- adsorbate-free Ir (111) facet, I atom (bonded to 3 Ir of the surface; one of 2 alike) of reacted TiI4 (split into I2Ti (on Ir) and 2 × I (on Ir)), adsorption density 0.98 nm⁻²: r²SCAN on r²SCAN+rVV10 geometries (remark: other products may be lower) atoms-in-molecules (AIM) charge on I in the ground state -0.02 e, Bader atomic charge q(I) in the core-hole final state, hole charge counted 0.13 e, number of electrons gained by the adsorbate on core-hole formation from Bader analysis, which overestimates the charge transfer 0.90
- bare Si(100), with buckled dimers (p(2×2)), I atom (bonded to Si; one of 3 alike) of intact adsorbed SiI4, coverage 0.85 per nm²: r²SCAN on r²SCAN+rVV10 geometries (remark: at best metastable, as a reacted form is lower; less sure, as electrons probably drifted into a level that the hole pulls down) Bader atomic charge q(I) in the core-hole final state, hole charge counted 0.05 e, number of electrons gained by the adsorbate on core-hole formation from Bader analysis, which overestimates the charge transfer 0.39